First-principles data

According to PBE0-D3(BJ), the gas-phase reaction NbF4(SH) → NbF4 + SH has an interatomic distance from niobium to the sulfur atom of the leaving ligand in the reactant of 2.364 Å, a Wiberg-Mayer bond order to the leaving group (total) of 1.11, a compliance-based force constant of the bond that breaks of 225 N/m, a sum of Bader atomic charges over the leaving ligand in the reactant of -0.36 e and an electronic dissociation energy to unrelaxed fragments of 327 kJ/mol.